Calculated properties

GaCoMn2 in Imm2, No. 44 | DFT (r2SCAN) | density: 7.53 g/cm³ | energy above competing phases: 41 meV/atom | states at Fermi level: 0.29 per eV per atom
Au2BaS2 in I41/amd, No. 141 | DFT (r2SCAN) | density: 7.30 g/cm³ | cohesive energy: 4.06 eV/atom
TiGaSbO6 in Imm2, No. 44 | r2SCAN+rVV10 | density: 5.84 g/cm³ | energy above competing phases: -2 meV/atom
HfSbPS6 in P-1, No. 2 | r2SCAN+rVV10 | density: 4.08 g/cm³ | energy above competing phases: 38 meV/atom | cohesive energy: 4.27 eV/atom
Sc4C3 in I-43d | r2SCAN+rVV10 | density: 3.87 g/cm³ | energy above competing phases: -57 meV/atom | cohesive energy: 6.37 eV/atom
Ca5MgFe4C14O40 in P-1, No. 2 | r2SCAN+U | density: 2.77 g/cm³ | energy above competing phases: 14 meV/atom
Rh5As2 in Cmcm, No. 63 | r2SCAN+rVV10 | density: 10.51 g/cm³ | energy above competing phases: 28 meV/atom | cohesive energy: 5.45 eV/atom | states at Fermi level: 0.53 per eV per atom
SnZrBaO5 in R-3m, No. 166 | DFT (r2SCAN) | density: 6.35 g/cm³ | energy above competing phases: 66 meV/atom | cohesive energy: 6.04 eV/atom
NbMnO4 in I41md, No. 109 | r2SCAN+U | density: 5.23 g/cm³; vs expt.: NbMnO4 (rutile, P42/mnm): density = 5.02 g/cm³ (293 K, pycnometry)
Co12Ni10PtB6 in Fm-3m | DFT (r2SCAN) | density: 9.09 g/cm³ | energy above competing phases: 86 meV/atom | cohesive energy: 5.14 eV/atom | states at Fermi level: 1.04 per eV per atom
Ga2Pt2Te5 in P-3m1, No. 164 | r2SCAN+rVV10 | density: 7.97 g/cm³ | energy above competing phases: 49 meV/atom | cohesive energy: 3.83 eV/atom | states at Fermi level: 0.13 per eV per atom
Sn5Zn3Ir2 in C2/c, No. 15, no spin | DFT (r2SCAN) | density: 9.30 g/cm³ | cohesive energy: 3.71 eV/atom | states at Fermi level: 0.267 per eV per atom
HfBiYO5 in P21/c, No. 14 | r2SCAN+rVV10 | density: 8.19 g/cm³ | energy above competing phases: 42 meV/atom | cohesive energy: 6.56 eV/atom
LiSi2B in P42/nmc, No. 137 | DFT (r2SCAN) | density: 2.39 g/cm³ | energy above competing phases: 5 meV/atom | cohesive energy: 4.43 eV/atom
CdScPrH7 in C2/m, No. 12, no spin | r2SCAN+rVV10 | density: 5.07 g/cm³ | states at Fermi level: 0.032 per eV per atom
Cu3Li7Na4SiTe9 in C2221, No. 20 | HSEsol | density: 4.42 g/cm³ | energy above competing phases: 52 meV/atom